First-principles data

BaTi₂PbO₆ (barium titanium lead oxide) in P4/mmm, No. 123 | SevenNet-0 (machine-learned potential) | ΔE_f -2.73 eV atom⁻¹
double perovskite Ba2MnWO6 in Fm-3m | LDA (remark: not the ground state) | magnetization M 0.48 μB per atom
MnTiF₆ (manganese titanium fluoride) in Fm-3m, No. 225, -1% biaxial strain in the (111) plane | PBEsol+DMFT | largest paramagnetic-state d-shell local moment at long times 4.891 Bohr magnetons | largest equal-time local magnetic moment of any d shell 4.902 Bohr magnetons
D022 Al₃V | GGA-PBEsol | bulk modulus B_0 127 GPa